Calculated properties

| Compound | Space group | Functional | Remark | Mixing energy relative to AlN and GaN in the Fm3̄m structure [meV atom⁻¹] |
|---|---|---|---|---|
| ordered Al₀.₅Ga₀.₅N | P4/mmm, no. 123 | hybrid DFT (HSE06) | doubtful: it includes the strain energy of another functional's geometry | 37.38 |
| ordered Al₀.₂₅Ga₀.₇₅N | Pm3̄m, no. 221 | WC | doubtful: it includes the strain energy of another functional's geometry | 24.86 |